Computed values

When the point defect Te$_{Mo}^{0}$ (site 3 of 3) in Mo3 Se4 Ta1 Te4 (space group Cm) (24-atom cell) is calculated with PBEsol, the average DOS within approximately ±0.4 eV of the Fermi level is 0.246 states/eV per atom.

When the point defect Va$_{Fr}^{0}$ in Cl6 Fr2 In1 Li1 (space group Fm$\bar{3}$m) (30-atom cell, from the pure elements) is calculated with HSE06 (remark: doubtful: it includes the strain energy of another functional's geometry), the ΔE$_{f}$ is 6.3 eV.

We ran HISS on the (11$\bar{2}$0) face of Al4 As3 Ga1 N2 (space group R3m) (7.3 Å film) (remark: doubtful: the cells may differ in a second way, such as a distortion that only some of them made, so their differences needn't come from the stated change) and found that its conduction band minimum below the vacuum level is 3.3 eV.

When YScNb2O8 (space group I-4) is calculated with LDA (remark: doubtful: it includes the strain energy of another functional's geometry), the enthalpy of formation is -3.5 eV per atom.

When the point defect Va$_{Nb}^{0}$ in Nb4 Si1 Zn1 (space group P4/mcc) (24-atom cell, from the pure elements) is calculated with PET-OMAD-S (machine-learned potential), the ΔE$_{f}$ is 2.8 eV.

When the point defect B$_{i}^{0}$ in Sb2 Se1 (space group P$\bar{3}$m1) (36-atom cell) is calculated with MS1, the calculated HOMO-LUMO gap is 0.000 eV.

When the (010) face of Co1 Nb4 Ru5 (space group C2/m) (8.4 Å film) is calculated with PBEsol, the E$_{surf}$ is 2.7 J m-2.

We ran r²SCAN on the (110) face of Fe2 Rh1 Zr3 (space group P4/mmm) (9.0 Å film) and found that its magnetic moment is 0.3 μB/atom.

When the (11$\bar{2}$0) face of Cd1 O3 Sr2 (space group P$\bar{3}$m1) (10.6 Å film) is calculated with PBEsol, the IP is 3.8 eV.

We ran HSE06 on the point defect Pd$_{Cu}$ (next to 8 Al, 5 Cu and 1 Ir) in Al8 Co4 Cu3 Ir1 (space group Pmm2) (1 in 6) (remark: doubtful) and found that its ΔE$_{sub}$ is -1.6 eV.

When the (11-20) surface of V2S3 (space group R-3c) (8.4 Å film) is calculated with HISS, the largest single-site spin moment (m$_{max}$) is 1.916 μB.

We ran HSE06 on a neutral Al vacancy in Mg2CoAl3 (space group P63/mmc) (36-atom cell) and found that its average DOS within approximately ±0.4 eV of the Fermi level is 0.372 states/eV per atom.